First-principles data

## In$_3$Al$_2$GaP$_6$ (C2/m, No. 12)
HISS results
near-Fermi-level density of states (DOS, window half-width ≈ 0.4 eV): 0.338 states/eV per atom
frequency of the highest optical mode at Γ in the computed cell: 296.3 cm^-1

## CdInGa$_4$ (I$\bar{4}$m2, No. 119)
HISS results
near-Fermi-level density of states (DOS, window half-width ≈ 0.4 eV): 0.324 states/eV per atom

## Ti$_2$V$_2$NiZn (I$\bar{4}$m2, No. 119)
PBEsol results
near-Fermi-level density of states (DOS, window half-width ≈ 0.4 eV): 1.130 states/eV per atom
frequency of the highest optical mode at Γ in the computed cell: 301.0 cm^-1

## PdZn$_5$ (P2/m, No. 10)
rev-vdW-DF2 results
near-Fermi-level density of states (DOS, window half-width ≈ 0.4 eV): 0.245 states/eV per atom

## Ti$_2$CoS$_3$ (P6$_3$22, No. 182)
WC results
remark: not the ground state
near-Fermi-level density of states (DOS, window half-width ≈ 0.4 eV): 1.006 states/eV per atom
spin polarization near E$_F$: -10.31 %
max. atomic spin moment m$_s$: 1.620 μB

## Cu$_3$BiS$_4$ (I$\bar{4}$2m, No. 121)
WC results
near-Fermi-level density of states (DOS, window half-width ≈ 0.4 eV): 0.588 states/eV per atom

## V$_2$SiO$_5$ (I4$_1$/amd, No. 141), -4.5% [001] uniaxial strain, lateral dimensions fixed
PBEsol results
near-Fermi-level density of states (DOS, window half-width ≈ 0.4 eV): 0.580 states/eV per atom
spin polarization near E$_F$: 78.14 %
max. atomic spin moment m$_s$: 1.366 μB
σ (uniaxial, tension positive): -11.52 GPa

## YAu$_2$In (I4/mmm, No. 139)
TM results
near-Fermi-level density of states (DOS, window half-width ≈ 0.4 eV): 0.389 states/eV per atom

## TaNbAgCl12 (P1)
HSE06+D3(BJ) results
remark: doubtful: the average over energy may be far from the value at the Fermi level itself, and can even change the other way
near-Fermi-level density of states (DOS, window half-width ≈ 0.4 eV): 0.184 states/eV per atom

## TaNb$_2$P$_5$ (Cmc2$_1$, No. 36)
r²SCAN results
near-Fermi-level density of states (DOS, window half-width ≈ 0.4 eV): 0.464 states/eV per atom

## NiPdAu$_2$Sb$_8$ (I4/mmm, No. 139)
HSEsol results
near-Fermi-level density of states (DOS, window half-width ≈ 0.4 eV): 0.360 states/eV per atom

## TaMo$_2$AlB$_8$ (P6/mmm, No. 191)
PBEsol results
near-Fermi-level density of states (DOS, window half-width ≈ 0.4 eV): 0.319 states/eV per atom
G$_{VRH}$: 158.4 GPa
Young's modulus (Voigt–Reuss–Hill average): 396.4 GPa
stiffness matrix element C11: 598.7 GPa
stiffness matrix element C12: 98.73 GPa
stiffness matrix element C13: 132.7 GPa

## ordered YZrZn$_{0.5}$Cd$_{1.5}$ (I4mm, No. 107)
r²SCAN results
near-Fermi-level density of states (DOS, window half-width ≈ 0.4 eV): 0.796 states/eV per atom
frequency of the highest optical mode at Γ in the computed cell: 184.5 cm^-1
ΔE$_{mix}$ vs. P4/mmm YZrZn$_2$ and P4/mmm YZrCd$_2$: 15.37 meV per atom

## MgSc$_2$Hf (Cmmm, No. 65)
BEEF-vdW results
near-Fermi-level density of states (DOS, window half-width ≈ 0.4 eV): 1.117 states/eV per atom

## In2AlN2Sb (P3m1)
TASK results
remark: doubtful
near-Fermi-level density of states (DOS, window half-width ≈ 0.4 eV): 0.120 states/eV per atom

## Ru$_4$AlSn$_3$ (Im$\bar{3}$m, No. 229)
r²SCAN results
near-Fermi-level density of states (DOS, window half-width ≈ 0.4 eV): 0.235 states/eV per atom
G$_{VRH}$: 93.82 GPa
Young's modulus (Voigt–Reuss–Hill average): 244.2 GPa
frequency of the highest optical mode at Γ in the computed cell: 255.8 cm^-1
ΔE$_{mix}$ vs. Pm$\bar{3}$m RuAl and Pm$\bar{3}$m RuSn: -5.969 meV per atom
Poisson's ratio (Voigt–Reuss–Hill average): 0.301

## TiCrSn$_2$O$_8$ (Immm, No. 71)
LDA results
near-Fermi-level density of states (DOS, window half-width ≈ 0.4 eV): 0.227 states/eV per atom
spin polarization near E$_F$: 99.78 %
max. atomic spin moment m$_s$: 2.129 μB

## Ge$_2$SnTe$_2$S$_2$ (Cm, No. 8)
MS1 results
near-Fermi-level density of states (DOS, window half-width ≈ 0.4 eV): 0.327 states/eV per atom
ΔE$_{mix}$ vs. C2/m Ge$_2$SnTe$_4$ and C2/m Ge$_2$SnS$_4$: 33.59 meV per atom

## Ti$_4$CoNi$_7$ (P2/m, No. 10)
TM results
near-Fermi-level density of states (DOS, window half-width ≈ 0.4 eV): 1.271 states/eV per atom

## ordered Pd$_3$AuMg$_{1.5}$Cd$_{0.5}$ (I4mm, No. 107)
r2SCAN+rVV10 results
near-Fermi-level density of states (DOS, window half-width ≈ 0.4 eV): 0.276 states/eV per atom

## Hf$_4$Nb$_4$ZnIn (Cmmm, No. 65)
HSE06 results
near-Fermi-level density of states (DOS, window half-width ≈ 0.4 eV): 0.762 states/eV per atom
G$_{VRH}$: 55.30 GPa
Young's modulus (Voigt–Reuss–Hill average): 145.0 GPa
frequency of the highest optical mode at Γ in the computed cell: 232.1 cm^-1
ΔE$_{mix}$ vs. I4/mmm Hf$_2$Nb$_2$In and I4/mmm Hf$_2$Nb$_2$Zn: 4.701 meV per atom
Poisson's ratio (Voigt–Reuss–Hill average): 0.311

## L10 MnPd (P4/mmm), +3% uniaxial strain along [001], other dimensions held
rSCAN results
near-Fermi-level density of states (DOS, window half-width ≈ 0.4 eV): 0.344 states/eV per atom
max. atomic spin moment m$_s$: 4.154 μB
experimental value: unstrained MnPd (CuAuI type, P4/mmm): ordered moment 4.4 μB (for Mn, 298 K, neutron diffraction)

## Nb$_3$W (Pm$\bar{3}$n, No. 223)
vdW-DF3-opt2 results
near-Fermi-level density of states (DOS, window half-width ≈ 0.4 eV): 1.206 states/eV per atom

## Ta8AlGaGe2 (P422), +1.2% biaxial strain in the (001) plane
LDA results
near-Fermi-level density of states (DOS, window half-width ≈ 0.4 eV): 0.625 states/eV per atom